formula & symmetry & system & functional & result \\
\hline
ordered inverse spinel magnesium indate & P4$_{1}$22, No. 91 & - & r²SCAN & thermal expansion at 300 K (a) 6.3 ppm/K; thermal expansion at 300 K (b) 6.3 ppm/K; thermal expansion at 300 K (c) 6.2 ppm/K \\
HgPb$_{2}$O$_{2}$Cl$_{2}$ & C2/m, No. 12 & hole transport & HSE06 with spin–orbit coupling & Seebeck coefficient at 600 K (doping 1e+18 per cm³) 592 μV/K; Seebeck coefficient at 600 K (doping 1e+19 per cm³) 395 μV/K; Seebeck coefficient at 600 K (doping 1e+20 per cm³) 212 μV/K; Seebeck coefficient at 600 K (doping 1e+21 per cm³) 84 μV/K \\
MgHgSn2As4 & I-4 & electrons & HSE06 with spin–orbit coupling & highest power factor over relaxation time (300 K) 0.71 ×10¹⁰ W/(m K² s); highest power factor over relaxation time (600 K) 2.0 ×10¹⁰ W/(m K² s); highest power factor over relaxation time (900 K) 3.8 ×10¹⁰ W/(m K² s) \\
Cd$_{2}$MgSe$_{2}$S & Cmc2$_{1}$, No. 36 & electron carriers & r2SCAN with spin–orbit coupling & highest power factor over relaxation time (300 K) 1.7 ×10¹⁰ W/(m K² s); highest power factor over relaxation time (600 K) 4.7 ×10¹⁰ W/(m K² s); highest power factor over relaxation time (900 K) 8.3 ×10¹⁰ W/(m K² s) \\
Pr$_{2}$NCl$_{3}$ & Ibam, No. 72 & hole transport & HSE & highest power factor over relaxation time (300 K) 18 ×10¹⁰ W/(m K² s); highest power factor over relaxation time (600 K) 26 ×10¹⁰ W/(m K² s); highest power factor over relaxation time (900 K) 28 ×10¹⁰ W/(m K² s) \\
CsAlF$_{4}$·2H$_{2}$O & C2/c, No. 15 & electron carriers & HSE06 with spin–orbit coupling & highest power factor over relaxation time (300 K) 3.0 ×10¹⁰ W/(m K² s); highest power factor over relaxation time (600 K) 8.2 ×10¹⁰ W/(m K² s); highest power factor over relaxation time (900 K) 15 ×10¹⁰ W/(m K² s) \\
Pd$_{4}$Nb$_{5}$As$_{4}$ & I4/m, No. 87 & - & GGA-PBEsol & highest phonon energy 37 meV \\
Bi2GeS4 & R-3m & S 2p core level, reference: 2H-TaS2, in space group 194 & r²SCAN & binding energy from the valence band top 160.72 eV; binding energy shift -0.09 eV; initial state part of the shift 0.06 eV; screening part of the shift -0.14 eV \\